| Compound | Symmetry | Case | Method | Volume per atom [Å³/atom] |
|---|---|---|---|---|
| SnPbSb$_2$O$_4$ICl | Amm2, No. 38 | 1 + 1 superlattice | MACE-MPA-0 (machine-learned potential) | 21.3 |